At the RPBE//r²SCAN+rVV10 level, the reaction Zr(hfac)3* + F* → Zr vacancy + ZrF(hfac)3(g) at a top Zr atom (originally bonded to 6 F; already out on the surface, 6.4 Å from its lattice site) on fluorinated m-ZrO$_{2}$(-111), F areal density 18.0 × 10¹⁴ cm⁻² (with surface reconstruction, 1.33 nm² surface cell) (remark: not checked against measurements; crowded by its periodic images; the surface has many rebuilt forms, and lower ones may exist; the surface is metastable, as it has a lower form) shows a desorption energy of the etch product of -0.78 eV.